Simulation summary

Compound	Case	Theory	Remark	net Pt deposition per ALD cycle at 300 °C [atoms/nm²]
thermal ALD of Pt on Pt(111) from Pt(CH3)2(CO)2, then (CH3)2NNH2	doses: 10 Pa for 2 s then 100 Pa for 10 s, with 5 s purges	a mean-field microkinetic model on r2SCAN+rVV10//rev-vdW-DF2 (worse than guessing on published processes)	this model missed its lab check; the model has no sink for the precursor's carbon, so any that stays limits growth; saturation is unsure, as dense layers rebuild the surface; self-limited growth, with solid C favoured; the cycles swing, perhaps falsely, and their mean is taken	1.9